First-principles data

When the gas-phase dissociation SnF4(NCMe)⁺ (rearranged) → SnF4 + MeCN⁺ (NCMe: acetonitrile) is calculated with ωB97M-V//ωB97X-D3(BJ) (remark: not checked against measurements), the dissociation energy at 0 K is 1.69 eV.

We ran r²SCAN+rVV10 on the reaction Si-O + HF → Si-F + H-O of one molecule with one Si-O bond in Si2N2O (amorphous) (for one representative 1.64 Å Si–O bond, attacked Si coordinated by 1 O and 3 N, leaving O by 2 Si, Si–O–Si angle 122°) (remark: barely checked against measurements; a learned potential made the glass; other bonds change too; probably about 0.2 eV too low, to judge by coupled cluster on molecules; the highest of 2 saddles; the attacked bond doesn't fully break; a higher saddle may lie on the way) and found that its transition-state energy (relative to the free gas and the empty glass) is 1.50 eV and its activation barrier (from the molecule's lowest state beside the bond) is 1.57 eV.

We ran rev-vdW-DF2 on an ordered monolayer of the alkyne C20H38 (R-C≡CH → RCC* + ½ H2, R = octadecyl) on bare Au(111) (5.49 molecules per nm², 2 per cell) (remark: without the herringbone reconstruction) and found that its number of gauche bonds in the tails is 0 per cell, its mean number of bonds to the surface is 2.5 per molecule and its mean bond length from the molecule's C to the surface's Au is 2.24 Å.

We ran B2GP-PLYP-D3(BJ)//ωB97X-D3(BJ) on dissociative electron attachment to gas-phase GeH2Br2 yielding GeHBr2⁻ + H (remark: not checked against measurements) and found that its thermochemical threshold energy at 0 K is 0.19 eV.

When h-BN-like bulk Al0.75Sc0.25N (layers kept flat) with 18.8% of the cations replaced by Mg and 6.25% of the N atoms removed for charge compensation (unstressed, disorder represented by a single Al27Sc12Mg9N45 quasirandom cell) is calculated with DFT-r2SCAN (remark: not checked against measurements), the energy relative to the wurtzite phase is -3.9 meV per formula unit.

When the gas-phase oxidative addition MoCp(CO)(NO) + H2O → MoHCp(OH)(CO)(NO) is calculated with ωB97M-V//ωB97X-D3(BJ) (ωB97X-V for some structures) (remark: this method missed its lab check on activation energies), the activation enthalpy at 298 K (from separated reactants, singlet path) is 8.8 kJ/mol.

We ran DFT-PBEsol on LaRe2Si2 (lanthanum rhenium silicide) [No. 74] (r²SCAN geometry, a < b < c setting) and found that its ballistic conductance per area (across the (111) plane) is 0.276 ×10¹⁵ S/m².

When the (F_O + F_i) complex in monoclinic zirconium dioxide [No. 14] (ground-state structure at each charge state q) is calculated with DFT-HSE06 (remark: not checked against measurements), the transition level above valence band (+1/0) is 0.72 eV, the pressure coefficient of the transition level's height above the valence band (+1/0) is -20 meV/GPa and the pressure coefficient of the transition level's depth below the conduction band (+1/0) is 17 meV/GPa.

When the reaction [C3H7O]* + MoO2Cl2 → Cl* + [C3H7O]MoO2Cl at a full inhibitor layer of isopropanol (bound by iPrOH + OH* → C3H7O* + H2O; 3.6 per nm²), less one molecule per cell, on OH-terminated amorphous Al2O3 (7.2 OH nm⁻²) (1.11 nm² periodic slab model) is calculated with rev-vdW-DF2//r²SCAN+rVV10 (remark: not checked against measurements; an unconfirmed saddle; one patch of a glass that a learned potential made; the slab has a lower form), the transition-state energy (relative to the separated reactants) is -0.26 eV and the activation barrier (from the adsorbed state) is 0.76 eV.

When one Al adatom at the A step of Pt(111), the step with a square microfacet is calculated with DFT-PBEsol (remark: the same calculation in r2SCAN+rVV10 missed its lab check on barriers), the hopping barrier on the upper terrace is 0.238 eV, the hopping barrier along the step's foot is 0.803 eV, the barrier for descending the step by a hop, from its upper edge is 0.495 eV, the Ehrlich-Schwoebel barrier by a hop (descent saddle less terrace saddle) is 0.169 eV, the barrier for descending the step by exchange, from its upper edge is 0.294 eV and the Ehrlich-Schwoebel barrier by exchange (descent saddle less terrace saddle) is -0.033 eV.

When gaseous GeCl(OH)3⁻ (doublet, anion of: chlorotrihydroxygermane) is calculated with ωB97X-D3(BJ), the lowest Hirshfeld spin population on one hydroxo ligand is 0.06 and the highest Hirshfeld spin population on one hydroxo ligand is 0.13.

When one CO2 molecule in hydrogenated a-SiC containing 42 atom % H (Si40C44H60 supercell) (in the limiting constriction of one cell, whose centre lies 1.55 Å from the nearest atom of the undistorted network, shortest contact 1.92 Å for O···H) is calculated with r²SCAN on r²SCAN+rVV10 geometries (remark: not checked against measurements; the glass is a bond-switching model; for the intact gas, which may also react with the glass), the barrier to permeation (highest point of the easiest path through the glass, relative to the free gas) is 2.50 eV and the barrier to diffusion (highest point of the easiest path through the glass, relative to the lowest site) is 1.67 eV.

When the gas-phase reaction ZrCl3(StBu) → ZrCl3(SH) + Me2C=CH2 is calculated with r²SCAN-D4//PBE0-D3(BJ) (remark: not checked against measurements), the activation enthalpy at 298 K (one step) is 140.4 kJ/mol.

We ran optB88-vdW//rev-vdW-DF2 on the reaction Ta(NH2)Cl* → Ta(NH2)* + Cl* on N-terminated ε-TaN(10-11) (remark: the same calculation in rev-vdW-DF2 missed its lab check) and found that its activation barrier from the adsorbed reactant is 0.62 eV.

We ran rev-vdW-DF2 on an ordered monolayer of the thiol C18H38S (R-SH → RS* + ½ H2, R = octadecyl) on bare Cu(100) surface (5.26 molecules/nm², 2 per cell) (remark: this kind of calculation missed its lab check; without the metal adatoms that real thiolates bind) and found that its monolayer thickness (from the uncoated surface's top atom to the molecules', not counting H) is 21.8 Å.

When an O atom (neighbours Ga at 1.77 Å (which has 3 O), Ga at 1.79 Å (4 O); 3.15 Å from the defect) at an O vacancy (charge +1; the missing O was bonded to 1 In and 2 Ga; nearest metals Ga at 1.5 Å, Ga at 2.0 Å, In at 2.5 Å, Ga at 3.3 Å and Ga at 3.6 Å) in amorphous In-Ga oxide (In:Ga = 1:5) is calculated with DFT-r2SCAN (remark: not checked against measurements; a learned potential made the glass; this form is never the stable one in HSE06), the isotropic ¹⁷O hyperfine coupling is -22.9 MHz, the principal ¹⁷O hyperfine value (smallest in size) is -11.0 MHz, the principal ¹⁷O hyperfine value (middle in size) is -12.0 MHz and the principal ¹⁷O hyperfine value (largest in size) is -45.8 MHz.